DFT results

With LAK, we obtain for a sheet of orthorhombic SiP (space group Cmc21) (1 layer) a harmonic average of the effective mass of holes over crystal directions of 1.823 m0.